First-principles data

| Formula | System | Theory | Remark | Result |
|---|---|---|---|---|
| reaction of adsorbed MoO2Br2 with adsorbed H to form adsorbed MoO2Br and adsorbed HBr on the Si-terminated (112) surface of MoSi2 in the tetragonal structure | - | RPBE//rev-vdW-DF2 | this method puts whole depositions too far uphill; the surface itself rearranges | reaction energy E_rxn, non-interacting separate adsorbates 0.43 eV |
| hydroxylated (0001) surface of α-Al2O3 with a bridging OH density of 15.3 nm⁻² | reaction O-H* + O-BCl2* → (O)2BCl* + HCl (later ligand exchange; following O-H* + BCl3 → O-BCl2* + HCl; the grafted B is bonded to one O of the surface), cell cross-section 1.37 nm² parallel to the surface | RPBE//r²SCAN+rVV10 | not checked against measurements | reaction energy with products at infinite separation -0.25 eV; reaction energy, final state = products on the surface before desorption -0.46 eV; desorption energy of the gaseous product 0.20 eV |
| CH3C(C)OH(a) → CH3C(C)O(a) + H(a) on the Ru(0001) facet | - | r²SCAN+rVV10//rev-vdW-DF2 | not checked against measurements | reaction energy E_rxn, non-interacting separate adsorbates -0.28 eV |
| pristine Cu(111) | reaction Ta(NMe2)5 → C10H29N5Ta* + H* (by C-H scission; Ta(NMe2)5 = pentakis(dimethylamido)tantalum) at a full inhibitor layer of acetic acid (bound by AcOH → C2H3O2* + ½ H2; 6.7 per nm²), cell footprint 1.48 nm² | r²SCAN+rVV10 | not checked against measurements; a product has no bond to the surface, and might desorb; the inhibitors move aside, over an unknown barrier | final-state energy with products adsorbed, relative to reactants at infinite separation 1.16 eV |
| amorphous Si3N4 with 4.3 NH2 and 4.3 NH per 100 Å² of surface | reaction [C2H3O2]* + HfCp(OMe)3 → OMe* + [C2H3O2]Hf(C5H5)(OMe)2 (HfCp(OMe)3 = (cyclopentadienyl)trimethoxohafnium) at a full inhibitor layer of acetic acid (bound by AcOH + NH2* → C2H3O2* + NH3; 4.3 per nm²), cell footprint 1.16 nm² | r²SCAN+rVV10 | not checked against measurements; its edge-sharing tetrahedra may be unusually reactive; one patch of a glass that a learned potential made; the slab has a lower form | reaction energy to the fully separated products, referenced to the separated reactants -0.38 eV |
| the reaction SiF2N(CH3)2* → N(CH3)2* + SiF2* on Co/Si-terminated CoSi(100) | - | optB88-vdW//rev-vdW-DF2 | not checked against measurements | reaction energy E_rxn, non-interacting separate adsorbates 0.62 eV |
| reaction H2* + Cl* → HCl* + H* on Ir(111) precovered with 5.8 I per nm² | 1.03 nm² of surface per periodic cell | r²SCAN+rVV10//rev-vdW-DF2 | not checked against measurements; an adsorbed state may be short-lived; only a state on top of the layer, and a chemisorbed one may have been missed | reaction energy E_rxn, non-interacting separate adsorbates -0.08 eV |
| reaction Co(Me-amd)2* → Co(CH3NC(CH3)NCH2)(Me-amd)* + H* on Co(0001) | Me-amd: N,N'-dimethylacetamidinate | optB88-vdW//rev-vdW-DF2 | this method puts whole depositions too far uphill | reaction energy E_rxn, non-interacting separate adsorbates 0.06 eV |
| clean (111) surface of Cu2O | ligand transfer O* + NbF5 → O-NbF4* + F*, which hands F to a top Cu atom (originally bonded to 1 O), simulation cell with a 1.24 nm² cross-section parallel to the surface | HSE06-D3(BJ)//r²SCAN+rVV10 | not checked against measurements; other bonds change too | minimum ΔE_rxn over the sites sampled (separated reactants → product) -1.19 eV |
| amorphous SiO2 with 4.1×10¹⁴ OH/cm² | reaction O-H* + Si(OH)(OtBu)3 → O-Si(OtBu)3* + H2O (Si(OH)(OtBu)3 = tris(tert-butoxy)(hydroxy)silane), cell footprint 1.45 nm² | ωB97M-V//r²SCAN+rVV10 | not checked against measurements; one patch of a glass that a learned potential made; the slab has a lower form | final-state energy with products adsorbed, relative to reactants at infinite separation -1.22 eV; reaction energy to the fully separated products, referenced to the separated reactants -1.15 eV; desorption energy of the gaseous by-product 0.07 eV |
| surface reaction CH3CC(ads) + O(ads) → CH2CC(ads) + OH(ads) on Ni(111) | - | rev-vdW-DF2 | not checked against measurements | reaction energy E_rxn, non-interacting separate adsorbates 0.41 eV |
| bare MgO(100) | etch step SF4(g) → F (on 1 Mg) + SF3 (on 2 Mg and 1 O) (SF4 breaking its S-F bond), 1.41 nm² cell | rev-vdW-DF2//r²SCAN+rVV10 | not checked against measurements | reaction energy from separated reactants to product -0.73 eV |
| the reaction C2H6* → C2H5* + H* on Si-terminated tetragonal WSi2(112) | - | rev-vdW-DF2 | not checked against measurements | reaction energy E_rxn, non-interacting separate adsorbates -0.89 eV |
| surface reaction MoO(C2H5)Cl2(ads) + H(ads) → MoOCl2(ads) + C2H6(ads) on Mo(110) | - | RPBE//rev-vdW-DF2 | this method puts whole depositions too far uphill | reaction energy E_rxn, non-interacting separate adsorbates -0.05 eV |
| clean Si(001)-(2×1) apart from the reaction site | reaction SiH2* → Si* + H2(g) (elimination from an adsorbed fragment; the group's H leaves with one of its own H atoms) bridging neighbouring atoms of two dimers in one row (Si and Si), cell cross-section 2.36 nm² parallel to the surface | HSE06-D3(BJ)//r²SCAN+rVV10 | not checked against measurements; the reference surface relaxed to a lower form | reaction energy with products at infinite separation 1.29 eV; reaction energy, final state = products on the surface before desorption 1.25 eV; desorption energy of the gaseous product 0.04 eV |
| reaction Mo((CH3)3CN)2(N(CH3)2)2(NH2)* → Mo((CH3)3CN)2(HN(CH3)2)(N(CH3)2)(NH)* on Mo/N-terminated β-Mo2N(001) | - | rev-vdW-DF2 | this method puts whole depositions too far uphill | reaction energy E_rxn, non-interacting separate adsorbates 0.17 eV |
| reaction acac* → CH3CCHC(CH3)O* + O* on Al/Co-terminated CoAl(110) | acac: acetylacetonate | rev-vdW-DF2 | not checked against measurements | reaction energy E_rxn, non-interacting separate adsorbates -0.28 eV |
| monoclinic ZrO2(-111), hydroxylated (4.5 bridging OH per nm²) | reaction butanal → C4H8O* (in which its C bonds to the surface's O), cell footprint 1.33 nm² | ωB97M-V//r²SCAN+rVV10 | not checked against measurements | final-state energy with products adsorbed, relative to reactants at infinite separation -1.45 eV |
| the reaction AlCpCl* → Al(Cp)* + Cl* on Al-terminated θ-CuAl2(001) | - | RPBE//rev-vdW-DF2 | this method puts whole depositions too far uphill | reaction energy E_rxn, non-interacting separate adsorbates -0.02 eV |
| TaBr3* + NH3* formation from Ta(NH3)Br3* on the (10-11) plane of ε-TaN with a terminating N layer | - | optB88-vdW//rev-vdW-DF2 | this method puts whole depositions too far uphill | reaction energy E_rxn, non-interacting separate adsorbates -0.47 eV |
| a-InGaZnO4 surface, OH coverage 6.9 nm⁻² | reaction O-H* + Hf(NMe2)4 → O-Hf(NMe2)3* + HNMe2 (first ligand exchange), cell cross-section 1.16 nm² parallel to the surface | HSE06-D3(BJ)//r²SCAN+rVV10 | not checked against measurements; one patch of a glass that a learned potential made | reaction energy with both reactants and products at infinite separation -1.68 eV; reaction energy at the most stable site found, from separated reactants to separated products -2.41 eV; reaction energy from separated reactants to adsorbed products, before desorption -2.53 eV; desorption energy of the gaseous product 0.86 eV |
| Ru(PF3)2* → Ru(PF3)* + PF3* step on ruthenium/silicon-terminated CsCl-type RuSi(110) | - | optB88-vdW//rev-vdW-DF2 | this method puts whole depositions too far uphill | reaction energy E_rxn, non-interacting separate adsorbates 0.34 eV |
| the reaction C2H6* → 2 CH3* on Si-terminated C54-TiSi2(111) | - | rev-vdW-DF2 | not checked against measurements | reaction energy E_rxn, non-interacting separate adsorbates 0.07 eV |
| surface reaction Ir(CH2CHCH2)3* + H* ⟶ Ir(CH2CHCH2)2* + CH3CHCH2* on the Al/Ir-terminated IrAl(110) slab | - | r²SCAN+rVV10//rev-vdW-DF2 | this method puts whole depositions too far uphill; a bond is so stretched that an adsorbate may be little more than its pieces | reaction energy E_rxn, non-interacting separate adsorbates -2.79 eV |